Calculated properties

formula & case & theory & remark & result \\
\hline
N diffusion in bulk W & - & RPBE & the same calculation in r2SCAN missed its lab check & migration barrier of the interstitial N 0.68 eV \\
(0001)-oriented GaN whose top Ga sites are 75% NH2-covered and otherwise NH3-covered & etch step *Ga + *NH2 + HCl(g) + H2O(g) → *Ga-Cl + H2O(g) + NH3(g) (HCl turning NH2 into NH3, with H2O as the proton's relay), 1.05 nm^2 surface supercell & r²SCAN+rVV10 & the polar slab has an unscreened field; the saddle may be that of another motion & zero-point correction to the activation barrier (from an intermediate) -0.07 eV; zero-point correction to the transition-state energy (relative to the separated reactants) 0.21 eV \\
intermediate state in Al-N bond cleavage by F⁻(aq) in AlN modeled as the cluster AlF2(H2O)-NHAl(OH)2(H2O) & 3 further explicit waters, etchant at 1 mol/L, a path on which the metal first binds the new group; at this point: with the bond whole and a new group other than water on the metal & B3LYP-D4/C-PCM & - & Al-N distance (bond to the leaving group) 2.020 Å \\
single W adatom on Ta(110) with 0.25 ML Cu substituted into the top layer & - & r²SCAN+rVV10 & the added element's arrangement is assumed & distance to the nearest Ta atom (at the easiest hop's saddle) 2.40 Å; height above the clean surface's outermost atom (at the easiest hop's saddle) 1.78 Å; Bader charge (at the easiest hop's saddle) -0.50 e; magnitude of its Hirshfeld spin moment (at the easiest hop's saddle) 0.78 μB \\
amorphous phase of In-Ga-Zn-O with 2:3:1 cation stoichiometry & O atom (bonded to 1 In and 2 Ga; to 2 In and 2 Ga without the defect; 3.48 Å from the defect) at interstitial H (charge -1; as a hydroxyl; nearest metals Zn at 2.3 Å, Zn at 2.4 Å, Ga at 2.5 Å, Ga at 2.6 Å and Zn at 2.7 Å) & LAK on r²SCAN geometries & such values missed their lab check; a learned potential made the glass; metals trap two of the electrons, and in HSE06 such forms are almost never as stable as charge +1 & quadrupole coupling C_Q of ¹⁷O 4.25 MHz \\
rearranged form of amorphous SiO2 with F & one impact of a neutral 5 eV O atom, incident along the normal, on a line that passes 0.56 Å from F 1.4 Å below the top and 0.92 Å from Si 2.3 Å below the top, slab at 0 K, depths below the host's highest atom, negative above it & r²SCAN molecular dynamics & the total energy wasn't well conserved; one trajectory, not a mean; a learned potential made the glass & kinetic energy of the projectile (at 72.8 fs) 0.21 eV; kinetic energy of the projectile (at 88.6 fs) 0.62 eV; kinetic energy of the projectile (at 114.9 fs) 0.43 eV; kinetic energy of the projectile (at 139.1 fs) 0.58 eV; kinetic energy of the projectile (at 220.1 fs) 0.22 eV; kinetic energy of the projectile (at 261.8 fs) 0.22 eV \\
polar orthorhombic (Pca21) Hf0.5Zr0.5O2 with Sr on 3.12% of the cation sites and compensating vacancies on 1.56% of the O sites & (111) film at +2% biaxial strain, one quasi-random Zr16Hf15SrO63 cell, uniform polarization reversal with the polar and spacer layers swapping roles & r²SCAN+rVV10 & another path to the same state is lower & volume per cation site (at the transition state) 35.90 Å³; calculated band gap (at the transition state) 4.17 eV \\
a 5-atom Mg cluster on bare TaC(100) & unreacted with the surface & RPBE & the same calculation in r2SCAN+rVV10 missed its lab check; a larger cell may hold a lower, longer shape & energy of the heaped or upright form less the flat-lying form 0.34 eV \\